Computed values

Q: What does r2SCAN+U give for KFeHBP$_2$O$_9$ in P-1?
A: The electron DOS effective mass is 35 m_0, the effective conduction band density of states (300 K) is 5.2e+21 cm^-3, the energy of the next same-spin conduction band above the lowest conduction band is 0.00 eV, the effective mass of a hole (m*$_h$) is 12 m_0, the m*$_{DOS}$,h is 10 m_0 and the effective valence band density of states (300 K) is 8.2e+20 cm^-3.